First-principles data

* LiAlO2 (I-42d), (110) surface: r²SCAN γ_surf 1.82 J m-2
* Ba₃Pb₂B₃O₉Br(011) surface (C222₁, no. 20): r²SCAN γ_surf 0.57 J m-2
* HfK₂Se₃(311) surface (Cmc2₁, no. 36): r2SCAN+rVV10 γ_surf 0.36 J m-2
* PdOsSb₆(10-1) surface (C2/m, no. 12): r2SCAN+rVV10 γ_surf 1.09 J m-2
* Rh₃Ca₂Ge₅(021) surface (Ibam, no. 72): r²SCAN γ_surf 1.09 J m-2
* Sc3Au2Hg3 (P-62m), (10-10) surface: r²SCAN γ_surf 1.14 J m-2
* GaNa₆As₃(010) surface (P-1, no. 2): r2SCAN+rVV10 γ_surf 0.53 J m-2
* Ta3Co (Pm-3n), (111) surface: r²SCAN γ_surf 2.78 J m-2
* WIr2 (Immm), (110) surface: r²SCAN γ_surf 2.65 J m-2
* CuTa(103) surface (P4/nmm, no. 129): r2SCAN+rVV10 γ_surf 2.61 J m-2
* inverse spinel magnesium orthostannate(101) surface (Imma, no. 74): r²SCAN γ_surf 1.56 J m-2
* In₂Li₂SiSe₆(010) surface (Cc, no. 9): r²SCAN γ_surf 0.36 J m-2
* Th2S3-type dititanium trioxide(013) surface: r²SCAN γ_surf 1.48 J m-2
* Fe3C-type Pt₃Si(010) surface: GGA-PBEsol γ_surf 1.88 J m-2
* CdCaSb₂(301) surface (Pnma, no. 62): r2SCAN+rVV10 γ_surf 0.62 J m-2
* GdNiO3 (Pnma), (121) surface: r²SCAN γ_surf 1.39 J m-2
* Rh₁₅VY₁₆(111) surface (Fm-3m, no. 225): r²SCAN γ_surf 1.46 J m-2
* Ti₂Sr₂O₅(102) surface (P4/mmm, no. 123): r²SCAN γ_surf 1.11 J m-2
* MgSc₂O(10-11) surface (R-3m, no. 166): r2SCAN+rVV10 γ_surf 1.42 J m-2
* Mg4ZnO5 (C2/m), (31-2) surface: r2SCAN+rVV10 γ_surf 1.22 J m-2
* B2 InRh(210) surface: r²SCAN γ_surf 1.44 J m-2
* A15 IrNb₃(210) surface: r²SCAN γ_surf 2.82 J m-2
* Y15MoO18(O2)7 (Cm), (110) surface: r²SCAN γ_surf 0.71 J m-2
* ZnPdBa(10-12) surface (P6₃/mmc, no. 194): r²SCAN γ_surf 0.59 J m-2